Relaxed structures from a DFT study of interstitial O near the interface of SiO2 on the polar faces of 4H-SiC (model 3)

They can include metastable forms and reference structures, such as a clean host or a free molecule. Learned potentials proposed many of the starting structures, and made any amorphous part.

A periodic cell (C91H8O63Si119), relaxed in HSE06:
281
Lattice="11.0972 0 0 -0.4268 11.089 0 -0.2774 0.1456 26.3739" pbc="T T T"
C 4.112 4.496 0.624
C 3.272 7.483 0.594
C 8.027 0.79 0.685
C 5.024 1.526 0.713
C 10.125 3.014 0.738
C 7.123 3.765 0.687
C 5.502 9.647 0.689
C 0.035 0.055 0.756
C 1.953 2.183 0.757
C 1.15 5.222 0.756
C 9.291 5.968 0.796
C 6.307 6.71 0.771
C 0.33 8.173 0.8
C 8.509 8.98 0.825
C 2.407 10.412 0.838
Si 9.769 1.265 1.284
Si 6.731 2.028 1.322
Si 3.709 2.751 1.251
Si 0.723 3.498 1.347
Si 8.842 4.244 1.325
Si 5.84 4.983 1.315
Si 2.86 5.742 1.278
Si 5.007 7.941 1.309
Si 4.182 10.885 1.292
Si -0.109 6.456 1.375
Si 8.025 7.205 1.355
Si 2.027 8.659 1.378
Si 10.227 9.447 1.415
Si 7.172 10.183 1.375
Si 1.623 0.544 1.629
C 9.73 1.276 3.205
C 6.727 2.022 3.208
C 3.723 2.76 3.174
C 0.747 3.498 3.236
C 8.853 4.237 3.219
C 5.858 4.981 3.202
C 2.885 5.732 3.186
C 8.016 7.216 3.237
C 5.009 7.941 3.204
C 7.166 10.162 3.245
C 4.169 10.887 3.204
C -0.098 6.46 3.256
C 2.041 8.666 3.264
C 10.178 9.426 3.289
C 1.616 0.543 3.418
Si 8.44 2.509 3.84
Si 5.437 3.256 3.825
Si 2.46 4.002 3.832
Si 7.576 5.475 3.841
Si 4.584 6.216 3.837
Si 6.302 0.297 3.852
Si 3.347 1.047 3.89
Si 0.312 1.793 3.909
Si 10.565 4.736 3.862
Si 1.611 6.944 3.874
Si 9.726 7.696 3.882
Si 6.723 8.432 3.852
Si 3.744 9.168 3.865
Si 0.77 9.885 3.948
Si 8.88 10.652 3.875
C 6.307 0.293 5.743
C 8.442 2.512 5.736
C 5.449 3.256 5.723
C 2.47 4 5.732
C 7.582 5.476 5.734
C 4.593 6.217 5.732
C 6.727 8.428 5.744
C 3.338 1.044 5.774
C 0.326 1.787 5.786
C 10.577 4.738 5.753
C 1.616 6.95 5.764
C 9.724 7.695 5.769
C 3.747 9.173 5.758
C 0.767 9.9 5.818
C 8.874 10.647 5.765
Si 1.619 0.553 6.401
Si 9.719 1.284 6.381
Si 6.73 2.021 6.351
Si 3.749 2.773 6.37
Si 0.766 3.514 6.38
Si 8.868 4.245 6.355
Si 5.872 4.984 6.351
Si 2.894 5.721 6.374
Si -0.091 6.463 6.385
Si 8.013 7.2 6.368
Si 5.022 7.936 6.374
Si 2.048 8.668 6.408
Si 10.149 9.414 6.41
Si 7.163 10.148 6.372
Si 4.18 10.893 6.386
C 6.732 2.016 8.232
C 3.747 2.771 8.249
C 8.878 4.251 8.235
C 5.874 4.985 8.237
C 1.619 0.554 8.29
C 9.726 1.281 8.254
C 0.775 3.515 8.264
C 2.895 5.724 8.262
C -0.083 6.473 8.272
C 8.022 7.203 8.25
C 5.023 7.934 8.262
C 2.047 8.674 8.293
C 10.154 9.418 8.297
C 7.168 10.139 8.258
C 4.177 10.889 8.267
Si 7.165 3.749 8.835
Si -0.093 0.057 8.917
Si 8.019 0.779 8.861
Si 5.016 1.535 8.873
Si 2.053 2.284 8.911
Si 10.159 3.009 8.858
Si 4.164 4.489 8.885
Si 1.191 5.242 8.902
Si 9.306 5.982 8.88
Si 6.32 6.712 8.871
Si 3.32 7.439 8.918
Si 0.341 8.193 8.932
Si 8.453 8.914 8.92
Si 5.46 9.656 8.891
Si 2.471 10.402 8.912
C 8.02 0.765 10.733
C 10.166 3.007 10.727
C 7.171 3.746 10.699
C 6.33 6.714 10.749
C -0.094 0.066 10.819
C 5.01 1.532 10.757
C 2.061 2.293 10.816
C 4.157 4.49 10.776
C 1.188 5.25 10.796
C 9.322 5.99 10.767
C 3.314 7.436 10.824
C 0.35 8.205 10.841
C 8.469 8.902 10.834
C 5.465 9.649 10.781
C 2.472 10.407 10.803
Si 6.737 2.011 11.291
Si 8.89 4.247 11.296
Si 5.887 4.982 11.303
Si 1.625 0.563 11.423
Si 9.695 1.31 11.383
Si 0.755 3.526 11.39
Si 5.037 7.916 11.395
Si 7.178 10.134 11.401
Si 4.188 10.889 11.394
Si 3.776 2.779 11.463
Si 2.883 5.707 11.461
Si -0.077 6.48 11.452
Si 8.028 7.163 11.453
Si 2.057 8.696 11.471
Si 10.173 9.434 11.484
C 6.735 1.976 13.108
C 8.915 4.257 13.113
C 5.871 4.986 13.117
C 1.63 0.601 13.304
C 9.659 1.343 13.275
C 0.731 3.543 13.264
C 5.036 7.88 13.27
C 7.185 10.106 13.299
C 4.21 10.875 13.277
C 3.815 2.785 13.439
C 2.873 5.687 13.41
C -0.057 6.493 13.371
C 8.025 7.118 13.4
C 2.076 8.724 13.392
C 10.188 9.461 13.424
Si 6.351 0.309 13.793
Si 0.273 1.825 13.806
Si 8.309 2.653 13.843
Si 3.382 1.027 13.913
Si 5.67 3.298 13.883
Si 10.518 4.765 13.869
Si 7.551 5.262 13.877
Si 4.636 6.129 13.857
Si 6.732 8.358 13.9
Si 3.83 9.148 13.937
Si 8.864 10.711 13.888
Si 2.41 3.929 14.014
Si 1.655 7.003 14.015
Si 9.73 7.699 14.003
Si 0.823 10.006 14.042
C 7.186 3.727 15.093
O 6.449 0.451 15.411
O 0.12 1.94 15.411
O 3.435 0.844 15.537
O 10.171 4.818 15.493
O 4.81 5.858 15.467
H 9.74 7.7 15.485
O 6.559 8.27 15.524
O 8.867 11.135 15.515
O 2.085 3.667 15.644
O 1.784 7.214 15.648
O 4.071 9.08 15.581
O 1.02 10.26 15.686
H 7.187 3.716 16.177
O 8.199 10.176 16.352
Si 1.043 2.692 16.488
Si 5.346 8.678 16.521
Si 2.391 0.182 16.582
Si 6.812 11.01 16.7
Si 10.474 4.897 17.078
Si 4.598 5.941 17.058
Si 1.814 6.763 17.202
O 1.708 1.477 17.302
O 3.055 5.773 17.448
O 0.461 5.993 17.423
O 5.87 9.915 17.428
O 0.059 3.489 17.491
O 5.049 7.435 17.503
O 7.579 1.23 17.551
O 5.393 4.772 17.814
O 2.677 10.552 17.828
O 9.283 5.436 18.041
O 1.824 7.822 18.427
Si 7.449 1.691 19.065
O 6.963 3.222 19.17
Si 5.626 4.122 19.274
Si 9.595 6.238 19.448
O 10.493 7.608 19.439
Si 2.538 10.53 19.441
O 4.394 3.186 19.737
Si 0.892 8.194 19.717
O 6.382 0.714 19.798
O 8.88 1.552 19.806
O 1.117 9.808 19.825
O 8.142 6.657 19.999
O 3.781 9.618 19.952
O 3.023 0.925 20.107
O 5.865 5.314 20.331
O 10.381 5.15 20.374
O 5.898 7.953 20.505
Si 3.771 2.166 20.841
Si 6.734 6.599 20.777
Si 4.742 8.944 21.059
O 1.35 7.621 21.174
Si 6.186 0.613 21.41
Si 8.987 1.657 21.411
O 4.935 1.553 21.794
O 2.812 3.013 21.816
O 9.377 3.152 21.819
Si 10.299 4.468 21.833
O 5.49 10.167 21.832
O 10.075 0.636 22.011
O 7.545 1.227 22.042
O 3.815 8.066 22.036
O 2.732 5.668 22.112
Si 2.451 7.253 22.303
O 7.061 6.417 22.355
O 0.621 4.143 22.503
Si 2.223 4.241 22.672
O 9.557 5.524 22.777
O 8.764 9.62 23.285
Si 8.188 6.003 23.424
Si 9.496 11.053 23.463
O 2.023 7.591 23.867
O -0.127 11.055 24.121
O 2.656 4.197 24.247
O 8.643 7.266 24.302
Si 8.065 8.736 24.442
O 9.016 0.808 24.487
O 7.666 4.947 24.497
O 6.461 8.642 24.544
O 5.226 4.064 24.639
O 7.165 2.441 24.682
O 3.969 9.096 24.696
O 5.939 11.12 24.695
O 4.075 6.384 24.772
Si 3.889 4.806 25.13
Si 3.175 7.718 25.056
Si 7.584 0.996 25.21
Si 6.72 3.87 25.211
Si 5.381 9.681 25.209
Si 0.821 0.402 25.576
O 1.364 1.97 25.731
O 8.558 9.406 25.816
O 1.741 10.558 25.804
H 4.752 1.656 25.989
H 9.884 3.181 26.015
H 0.822 5.359 26.032
H 9.044 6.135 26.081
H 6.049 6.855 26.051
H 0.052 8.331 26.077

A periodic cell (C91H8O63Si119), relaxed in HSE06:
281
Lattice="11.0972 0 0 -0.4268 11.089 0 -0.2774 0.1456 26.3739" pbc="T T T"
C 4.127 4.51 0.604
C 3.257 7.502 0.598
C 8.016 0.791 0.681
C 5.02 1.533 0.706
C 1.946 2.193 0.746
C 10.12 3.021 0.742
C 7.134 3.765 0.715
C 5.497 9.647 0.69
C 0.02 0.064 0.751
C 1.146 5.229 0.751
C 9.288 5.978 0.816
C 6.303 6.715 0.774
C 0.322 8.182 0.8
C 8.499 8.978 0.821
C 2.393 10.422 0.827
Si 3.706 2.763 1.231
Si 9.757 1.272 1.281
Si 6.726 2.03 1.326
Si 0.718 3.506 1.344
Si 8.845 4.251 1.343
Si 5.845 4.987 1.319
Si 2.859 5.751 1.264
Si 4.998 7.946 1.31
Si 4.173 10.891 1.281
Si -0.112 6.466 1.38
Si 8.018 7.211 1.367
Si 2.015 8.672 1.382
Si 10.215 9.454 1.41
Si 7.165 10.184 1.373
Si 1.612 0.555 1.619
C 9.719 1.282 3.203
C 6.718 2.026 3.209
C 3.714 2.77 3.161
C 0.74 3.506 3.233
C 8.849 4.244 3.23
C 5.852 4.987 3.204
C 2.878 5.738 3.176
C 8.007 7.222 3.244
C 4.999 7.947 3.204
C 7.157 10.167 3.243
C 4.158 10.894 3.196
C -0.103 6.467 3.259
C 2.03 8.676 3.264
C 10.167 9.434 3.285
C 1.605 0.552 3.409
Si 6.291 0.302 3.847
Si 8.431 2.515 3.841
Si 5.428 3.262 3.821
Si 2.452 4.009 3.826
Si 7.569 5.481 3.845
Si 4.575 6.222 3.834
Si 3.336 1.057 3.88
Si 0.302 1.801 3.905
Si 10.56 4.744 3.866
Si 1.605 6.952 3.871
Si 9.719 7.704 3.882
Si 6.713 8.438 3.852
Si 3.734 9.177 3.861
Si 0.758 9.895 3.944
Si 8.87 10.659 3.873
C 6.294 0.299 5.738
C 8.431 2.518 5.735
C 5.436 3.262 5.717
C 2.457 4.008 5.728
C 7.571 5.481 5.736
C 4.58 6.223 5.727
C 6.714 8.434 5.742
C 3.324 1.053 5.766
C 0.314 1.795 5.782
C 10.568 4.747 5.755
C 1.607 6.958 5.761
C 9.714 7.702 5.769
C 3.734 9.181 5.753
C 0.755 9.909 5.815
C 8.862 10.654 5.762
Si 6.717 2.028 6.345
Si 5.859 4.99 6.346
Si 1.606 0.561 6.398
Si 9.707 1.291 6.379
Si 3.736 2.781 6.364
Si 0.753 3.521 6.38
Si 8.859 4.249 6.354
Si 2.882 5.728 6.371
Si -0.1 6.472 6.384
Si 8.002 7.207 6.364
Si 5.008 7.943 6.367
Si 2.036 8.677 6.405
Si 10.138 9.422 6.408
Si 7.15 10.155 6.366
Si 4.165 10.901 6.378
C 6.716 2.025 8.225
C 3.729 2.779 8.243
C 8.868 4.254 8.232
C 5.858 4.992 8.23
C 8.01 7.209 8.245
C 1.602 0.562 8.29
C 9.713 1.286 8.251
C 0.758 3.52 8.267
C 2.879 5.731 8.259
C -0.093 6.482 8.271
C 5.005 7.94 8.253
C 2.032 8.682 8.291
C 10.142 9.426 8.296
C 7.152 10.146 8.251
C 4.158 10.899 8.257
Si 7.152 3.76 8.827
Si 10.986 0.065 8.921
Si 8.004 0.789 8.852
Si 4.999 1.543 8.863
Si 2.037 2.29 8.91
Si 10.143 3.01 8.865
Si 4.148 4.496 8.88
Si 1.177 5.247 8.903
Si 9.296 5.986 8.871
Si 6.304 6.719 8.859
Si 3.303 7.445 8.914
Si 0.327 8.203 8.937
Si 8.439 8.922 8.911
Si 5.44 9.664 8.875
Si 2.454 10.41 8.909
C 7.998 0.777 10.72
C 4.989 1.542 10.744
C 10.145 3 10.741
C 7.157 3.763 10.688
C 6.313 6.723 10.734
C 10.98 0.074 10.827
C 2.042 2.299 10.815
C 4.14 4.497 10.771
C 1.172 5.252 10.799
C 9.316 5.991 10.753
C 3.295 7.441 10.819
C 8.452 8.911 10.819
C 5.438 9.657 10.757
C 2.453 10.416 10.801
C 0.335 8.218 10.852
Si 6.718 2.029 11.267
Si 8.877 4.255 11.295
Si 5.869 4.994 11.293
Si 1.603 0.57 11.423
Si 9.662 1.301 11.41
Si 0.735 3.527 11.395
Si 8.02 7.165 11.42
Si 5.019 7.926 11.377
Si 7.151 10.145 11.369
Si 4.17 10.899 11.381
Si 3.758 2.787 11.457
Si 2.866 5.713 11.462
Si -0.09 6.487 11.45
Si 2.048 8.707 11.479
Si 10.147 9.444 11.494
C 6.713 2.009 13.074
C 8.905 4.266 13.115
C 5.85 5.001 13.108
C 5.025 7.892 13.249
C 7.14 10.118 13.239
C 1.604 0.606 13.305
C 9.606 1.312 13.332
C 0.706 3.536 13.271
C 8.026 7.115 13.341
C 4.195 10.895 13.265
C 3.794 2.794 13.434
C 2.858 5.693 13.416
C -0.065 6.502 13.368
C 2.083 8.739 13.411
C 10.155 9.469 13.444
Si 6.332 0.345 13.758
Si 0.233 1.814 13.815
Si 8.279 2.667 13.837
Si 4.624 6.152 13.848
Si 6.74 8.36 13.817
Si 3.361 1.034 13.9
Si 5.648 3.314 13.869
Si 10.509 4.776 13.874
Si 7.533 5.276 13.859
Si 2.388 3.932 14.013
Si 1.645 7.016 14.021
Si 9.711 7.697 13.991
Si 3.859 9.173 13.954
Si 0.801 10.006 14.035
Si 8.783 10.666 13.963
C 7.161 3.742 15.081
O 6.487 0.567 15.371
O 0.074 1.909 15.423
O 6.713 8.251 15.438
O 3.42 0.832 15.524
O 10.201 4.847 15.506
O 4.813 5.949 15.461
H 9.692 7.676 15.472
O 2.055 3.66 15.644
O 4.239 9.147 15.586
O 8.485 10.653 15.595
O 1.76 7.239 15.655
O 0.988 10.258 15.68
H 7.166 3.733 16.166
Si 7.15 11.086 16.422
Si 1.011 2.682 16.477
Si 5.57 8.744 16.472
Si 2.362 0.184 16.554
Si 10.523 4.897 17.088
Si 4.688 6.069 17.057
Si 1.833 6.831 17.22
O 6.332 9.944 17.243
O 1.681 1.472 17.283
O 8 1.155 17.44
O 0.035 3.459 17.493
O 0.571 5.921 17.469
O 3.156 5.974 17.505
O 5.262 7.525 17.482
O 5.456 4.858 17.768
O 2.6 10.586 17.846
O 9.352 5.426 18.072
O 1.739 7.938 18.394
Si 7.609 1.629 18.911
O 6.982 3.112 18.872
Si 5.682 4.026 19.127
Si 2.219 10.774 19.405
O 4.413 3.102 19.506
Si 9.693 6.143 19.51
O 10.485 7.568 19.494
O 6.548 0.618 19.605
Si 0.833 8.283 19.703
O 4.236 9.077 19.66
O 0.868 9.922 19.73
O 8.967 1.653 19.79
O 2.656 1.18 20.033
O 8.255 6.424 20.147
O 3.51 10.183 20.241
O 5.966 5.06 20.33
O 10.544 5.074 20.402
Si 3.745 2.207 20.687
O 6.097 7.661 20.79
Si 6.859 6.264 20.908
Si 4.967 8.742 21.111
Si 6.216 0.538 21.197
O 1.405 7.821 21.154
Si 8.964 1.697 21.399
O 4.889 1.401 21.5
O 5.669 10.088 21.691
O 3.052 3.181 21.752
O 7.477 1.282 21.918
O 9.384 3.172 21.879
Si 10.421 4.408 21.871
O 10.008 0.63 22.006
O 2.632 5.768 22.113
O 3.87 8.097 22.092
Si 2.448 7.364 22.306
O 0.734 3.976 22.501
O 7.163 5.935 22.457
Si 2.315 4.28 22.65
O 9.792 5.525 22.844
O 8.738 9.605 23.296
Si 8.371 5.836 23.502
Si 9.446 11.053 23.46
O 1.988 7.692 23.863
O -0.175 11.07 24.12
O 2.796 4.2 24.207
O 8.606 7.219 24.274
Si 8.037 8.692 24.431
O 8.961 0.837 24.458
O 6.429 8.6 24.536
O 5.399 4.339 24.624
O 8.016 4.752 24.625
O 6.999 2.4 24.702
O 3.938 9.149 24.709
O 5.938 11.08 24.677
O 4.032 6.462 24.762
Si 3.967 4.881 25.116
Si 3.131 7.781 25.061
Si 7.54 0.987 25.206
Si 6.809 3.881 25.244
Si 5.374 9.663 25.212
Si 0.797 0.414 25.568
O 1.348 1.981 25.721
O 8.534 9.368 25.804
O 1.715 10.565 25.796
H 4.76 1.661 25.982
H 9.87 3.2 26.02
H 0.81 5.368 26.028
H 9.042 6.141 26.103
H 6.045 6.862 26.054
H 0.046 8.338 26.078

A periodic cell (C91H8O63Si119, charge -1, net moment 1 μB), relaxed in HSE06:
281
Lattice="11.0972 0 0 -0.4268 11.089 0 -0.2774 0.1456 26.3739" pbc="T T T"
C 4.112 4.495 0.613
C 3.27 7.483 0.59
C 8.029 0.79 0.677
C 5.023 1.526 0.708
C 10.125 3.013 0.737
C 7.127 3.765 0.683
C 5.504 9.646 0.686
C 0.033 0.055 0.753
C 1.951 2.183 0.754
C 1.149 5.221 0.753
C 9.291 5.969 0.796
C 6.307 6.71 0.768
C 0.329 8.173 0.798
C 8.509 8.979 0.818
C 2.405 10.412 0.833
Si 3.708 2.751 1.245
Si 9.767 1.264 1.283
Si 6.732 2.027 1.315
Si 0.722 3.498 1.347
Si 8.842 4.244 1.326
Si 5.84 4.982 1.31
Si 2.861 5.741 1.272
Si 5.006 7.941 1.306
Si 4.182 10.884 1.287
Si -0.11 6.456 1.374
Si 8.024 7.205 1.354
Si 2.026 8.658 1.376
Si 10.225 9.446 1.413
Si 7.172 10.183 1.371
Si 1.62 0.543 1.625
C 9.727 1.275 3.203
C 6.724 2.021 3.202
C 3.719 2.76 3.169
C 0.744 3.498 3.235
C 8.85 4.236 3.218
C 5.854 4.979 3.197
C 2.881 5.73 3.181
C 8.013 7.215 3.235
C 5.006 7.94 3.201
C 7.164 10.161 3.241
C 4.165 10.887 3.2
C -0.101 6.458 3.254
C 2.038 8.665 3.261
C 10.175 9.425 3.287
C 1.612 0.542 3.414
Si 6.299 0.296 3.849
Si 8.436 2.508 3.84
Si 5.434 3.255 3.823
Si 2.456 4.001 3.832
Si 7.572 5.474 3.84
Si 4.581 6.215 3.836
Si 3.342 1.047 3.889
Si 0.309 1.792 3.91
Si 10.561 4.735 3.864
Si 1.608 6.943 3.874
Si 9.723 7.695 3.882
Si 6.72 8.431 3.851
Si 3.741 9.168 3.864
Si 0.766 9.884 3.948
Si 8.877 10.651 3.875
C 6.301 0.292 5.739
C 8.436 2.51 5.734
C 5.442 3.254 5.718
C 2.463 3.999 5.732
C 7.576 5.473 5.732
C 4.587 6.215 5.729
C 6.721 8.426 5.74
C 3.33 1.043 5.771
C 0.321 1.786 5.785
C 10.571 4.737 5.753
C 1.611 6.949 5.763
C 9.719 7.693 5.768
C 3.74 9.171 5.755
C 0.762 9.899 5.816
C 8.868 10.646 5.762
Si 1.612 0.551 6.406
Si 9.713 1.283 6.385
Si 6.723 2.02 6.351
Si 3.743 2.772 6.372
Si 0.758 3.512 6.386
Si 8.862 4.242 6.359
Si 5.866 4.981 6.353
Si 2.888 5.719 6.378
Si -0.097 6.462 6.39
Si 8.007 7.198 6.369
Si 5.015 7.934 6.374
Si 2.042 8.668 6.413
Si 10.143 9.413 6.412
Si 7.156 10.146 6.373
Si 4.173 10.892 6.386
C 6.721 2.015 8.228
C 3.737 2.769 8.249
C 8.87 4.247 8.235
C 5.865 4.982 8.235
C 8.014 7.2 8.245
C 1.609 0.552 8.293
C 9.718 1.279 8.253
C 0.765 3.512 8.268
C 2.885 5.722 8.262
C -0.091 6.472 8.274
C 5.012 7.93 8.257
C 2.039 8.673 8.295
C 10.147 9.418 8.294
C 7.159 10.137 8.254
C 4.166 10.889 8.262
Si 7.156 3.746 8.84
Si 10.992 0.056 8.928
Si 8.01 0.78 8.862
Si 5.007 1.532 8.878
Si 2.043 2.281 8.919
Si 10.149 3.004 8.871
Si 4.154 4.486 8.89
Si 1.182 5.238 8.912
Si 9.297 5.978 8.885
Si 6.311 6.71 8.872
Si 3.31 7.436 8.924
Si 0.331 8.193 8.942
Si 8.446 8.91 8.92
Si 5.447 9.654 8.888
Si 2.463 10.4 8.921
C 8.006 0.766 10.724
C 10.152 2.997 10.738
C 7.161 3.743 10.7
C 6.319 6.712 10.744
C -0.109 0.065 10.826
C 4.997 1.53 10.757
C 2.048 2.29 10.82
C 4.146 4.487 10.777
C 1.177 5.244 10.803
C 9.312 5.984 10.767
C 3.302 7.432 10.826
C 0.337 8.207 10.848
C 8.461 8.898 10.82
C 5.447 9.646 10.764
C 2.463 10.405 10.808
Si 6.724 2.006 11.302
Si 8.879 4.243 11.309
Si 5.877 4.98 11.305
Si 1.611 0.559 11.434
Si 9.672 1.298 11.414
Si 0.74 3.519 11.404
Si 5.028 7.918 11.395
Si 7.163 10.133 11.383
Si 4.184 10.887 11.409
Si 3.765 2.776 11.472
Si 2.873 5.703 11.474
Si -0.09 6.48 11.458
Si 8.018 7.163 11.454
Si 2.046 8.695 11.483
Si 10.153 9.437 11.507
C 6.716 1.974 13.111
C 8.904 4.255 13.125
C 5.859 4.983 13.113
C 7.166 10.1 13.226
C 1.615 0.597 13.308
C 9.624 1.319 13.31
C 0.712 3.53 13.276
C 5.029 7.883 13.262
C 4.209 10.878 13.288
C 3.8 2.784 13.441
C 2.864 5.682 13.425
C -0.07 6.493 13.368
C 8.013 7.118 13.391
C 2.068 8.721 13.399
C 10.164 9.467 13.443
Si 6.371 0.293 13.844
Si 0.241 1.804 13.819
Si 3.375 1.021 13.915
Si 8.285 2.645 13.858
Si 5.66 3.294 13.886
Si 10.509 4.766 13.877
Si 7.536 5.264 13.881
Si 4.637 6.139 13.856
Si 6.731 8.386 13.872
Si 3.83 9.152 13.948
Si 2.392 3.918 14.028
Si 1.64 7.001 14.02
Si 9.715 7.702 14.009
Si 0.804 10 14.047
Si 8.791 10.685 13.979
C 7.17 3.733 15.095
O 6.598 0.372 15.419
O 0.09 1.891 15.426
O 3.42 0.856 15.537
O 10.206 4.844 15.506
O 4.858 5.905 15.458
H 9.719 7.683 15.49
O 6.626 8.394 15.495
O 4.081 9.072 15.576
O 8.563 10.777 15.567
O 2.049 3.645 15.655
O 1.732 7.196 15.655
O 1.018 10.254 15.686
H 7.174 3.701 16.178
Si 1.009 2.659 16.497
Si 5.414 8.807 16.515
Si 2.389 0.175 16.578
Si 7.263 10.905 16.665
Si 10.502 4.892 17.093
Si 4.683 6.035 17.052
Si 1.844 6.762 17.21
O 1.695 1.459 17.312
O 5.918 10.056 17.347
O 7.76 1.315 17.389
O 3.14 5.85 17.442
O 0.01 3.446 17.493
O 0.56 5.896 17.498
O 5.144 7.521 17.474
O 8.168 9.954 17.748
O 5.475 4.855 17.799
O 2.682 10.54 17.813
O 9.314 5.486 18.024
O 1.825 7.848 18.411
Si 7.57 1.68 18.909
O 7.028 3.208 19.072
Si 5.709 4.114 19.212
Si 9.617 6.274 19.436
O 10.516 7.635 19.442
Si 2.566 10.541 19.422
O 4.444 3.195 19.646
O 6.499 0.72 19.684
O 8.968 1.6 19.746
Si 0.91 8.219 19.71
O 1.151 9.828 19.841
O 3.809 9.625 19.926
O 8.171 6.673 20.009
O 3.054 0.945 20.071
O 5.943 5.255 20.334
O 10.4 5.177 20.361
O 5.884 7.899 20.506
Si 3.839 2.186 20.765
Si 6.761 6.573 20.769
Si 4.777 8.956 21.026
O 1.378 7.627 21.162
Si 6.271 0.623 21.281
Si 9.042 1.667 21.342
O 5.017 1.558 21.683
O 5.567 10.183 21.745
O 2.907 3.048 21.767
O 9.445 3.149 21.805
Si 10.344 4.477 21.808
O 10.108 0.638 21.988
O 7.602 1.236 21.975
O 3.83 8.135 22.045
O 2.803 5.702 22.1
Si 2.486 7.283 22.286
O 0.689 4.165 22.443
O 7.095 6.399 22.354
Si 2.288 4.261 22.622
O 9.606 5.508 22.79
O 8.768 9.627 23.277
Si 8.227 5.992 23.415
Si 9.498 11.064 23.436
O 2.038 7.597 23.856
O -0.131 11.058 24.117
O 2.69 4.199 24.211
O 8.662 7.267 24.292
Si 8.076 8.735 24.43
O 9.02 0.812 24.472
O 7.707 4.941 24.501
O 6.47 8.637 24.544
O 5.251 4.088 24.632
O 7.162 2.44 24.677
O 3.975 9.102 24.7
O 5.947 11.116 24.69
O 4.087 6.393 24.775
Si 3.18 7.723 25.049
Si 3.902 4.812 25.115
Si 7.591 0.995 25.197
Si 6.741 3.877 25.204
Si 5.391 9.679 25.205
Si 0.815 0.403 25.57
O 1.36 1.971 25.729
O 8.564 9.402 25.811
O 1.737 10.56 25.801
H 4.753 1.656 25.984
H 9.883 3.18 26.014
H 0.82 5.357 26.029
H 6.05 6.857 26.048
H 9.041 6.135 26.08
H 0.051 8.33 26.075
